{"compound": "MnFeP2", "space_group": "Pmc21", "method": "r2SCAN+rVV10", "V/N [A^3/atom]": 11.7}